* hexagonal lanthanum oxide [#164], Zr_La center, charge 0, spin 1/2, about Cs symmetry, nucleus: La with 7 O at 2.37 to 2.95 Å, 3.57 Å from the atom with the most spin, mean of 2 alike: DD-PBE0 on HSE06 geometries (remark: hardly checked against measurements for such a metal; this charge is never the stable one; the isotropic part lacks core polarization) isotropic HFCC for lanthanum-139 -9.70 MHz, b(¹³⁹La) (A∥ = a_iso + 2b) 4.80 MHz